Computed values

Q: What does r2SCAN give for TbCo2Ge2 [I4/mmm]?
A: The field gradient Vzz (Co) is 2.28 ×10²¹ V/m², the field gradient's asymmetry (Co) is 0.93, the quadrupole coupling size (Co) is 23.2 MHz, the highest NQR line (Co) is 4.50 MHz, the field gradient Vzz (Ge) is 8.12 ×10²¹ V/m² and the field gradient's asymmetry (Ge) is 0.07.